Simulation summary

- CdMgZn3O5 (P1), ε_[010] = +1.2%, uniaxial: DFT-PBEsol volume per atom 12.6 Å³ per atom